DFT results

| formula | space group | system | functional | result | experimental value |
|---|---|---|---|---|---|
| Cu<sub>2</sub>HgI<sub>4</sub> (copper(I) tetraiodomercurate(II)) | P-42m | - | r2SCAN+rVV10 | density 6.11 g/cm³; energy above competing phases 10 meV/atom; cohesive energy 2.36 eV/atom | Cu2HgI4 (cubic (dark brown), F-43m): density 6.102 g/cm³ |
| MgAlF<sub>5</sub> | Immm | - | r²SCAN | computed band gap 7.92 eV | - |
| MnFeCrTcO<sub>6</sub> | R3 | - | r2SCAN+U | volume 10.5 Å³ per atom | - |
| KCrCl<sub>3</sub> | P2<sub>1</sub>2<sub>1</sub>2<sub>1</sub> | - | r2SCAN+U | computed band gap 1.61 eV | - |
| Lu<sub>2</sub>CI<sub>2</sub> | Ibam | - | r2SCAN+rVV10 | volume 30.2 Å³ per atom | - |
| Pa3ZrS4 | Pm-3m | wavelength: 633, thickness: 10 | r²SCAN | least plasma energy over polarisations 2.85 eV; width of the clear window above the lowest plasmon 0.00 eV; reflectance at 633 nm 52 %; plasmonic quality −ε1/ε2 at 633 nm 0.21; lightness L* 71; redness a* 13 | - |
| CaCdO<sub>2</sub> | Pmmn | - | HSE | volume 13.3 Å³ per atom | - |
| Ba<sub>2</sub>ZnP<sub>2</sub> | Ibam | - | HSE | volume 28.6 Å³ per atom | - |
| V(OH)<sub>3</sub> | Cc | - | r2SCAN+U+rVV10 | largest atomic moment 1.56 μB; magnetisation 0.45 T; lead of parallel spins over the best other order 3.1 meV per magnetic atom | - |
| V<sub>3</sub>Cr<sub>2</sub>B<sub>12</sub> | R-3m | - | r²SCAN | formation energy -0.54 eV per atom | - |
| Ga<sub>3</sub>PSe<sub>3</sub> | Pc | - | DD-RSH-CAM with spin-orbit coupling | computed excess of the least direct gap over the band gap by DD-RSH-CAM 0.00 eV | - |
| Na<sub>2</sub>TiO<sub>3</sub> | C2/m | - | HSE | computed band gap 4.93 eV | - |
| Cs<sub>3</sub>NiO<sub>4</sub> | I-42m | - | r²SCAN | largest atomic moment 1.35 μB; magnetisation 0.19 T | - |
| TiRhBe<sub>4</sub> | Cmmm | - | r²SCAN | volume 10.6 Å³ per atom | - |
| Rb<sub>2</sub>ScGaCl<sub>6</sub> | Fm-3m | - | HSE06 under pressure (with r2SCAN+rVV10's cells and pressures) | HSE06 gap's slope with the logarithm of the volume 6.63 eV; least direct HSE06 gap's slope with the logarithm of the volume 6.63 eV | - |
| RbNi<sub>2</sub>Se<sub>2</sub> | I4/mmm | - | r²SCAN | density 5.63 g/cm³; energy above competing phases 54 meV/atom; cohesive energy 3.65 eV/atom; states at Fermi level 0.62 per eV per atom | - |